* Si(100)-(2×1), with one H on each dimer atom, etch step (*Ge)2(*SiH)SiF + HF(g) → (*Ge)(*SiH)SiF2 + *GeH (HF breaking the Si-Ge back bond; Ge in place of two of the site's Si neighbours), 1.18 nm² cell: rev-vdW-DF2//r2SCAN+rVV10 (remark: not checked against measurements) adsorption energy before reaction (negative if bound) -0.33 eV, reaction energy (from the separated reactants to the product) -0.63 eV
* SiO2 (amorphous, OH surface density 4.1/nm²), etch step (*O)Si(OH)3 + H2O(g) → *OH + Si(OH)4(g) (H2O breaking the last Si-O back bond; once the site has reacted with 2 H2O), Si site with initial Si-O bond lengths of 1.62, 1.63, 1.63 and 1.63 Å, cleavage of the 1.63 Å bond, 1.45 nm² surface cell: r2SCAN+rVV10 (remark: not checked against measurements; one patch of a glass that a learned potential made; one site of one small amorphous model; the surface is metastable, as it has a lower form) adsorption energy before reaction (negative if bound) -0.71 eV, reaction energy (from the separated reactants to the separated products) 0.79 eV, reaction energy (from the separated reactants to the adsorbed products, before desorption) -0.13 eV, desorption energy of the gaseous product 0.92 eV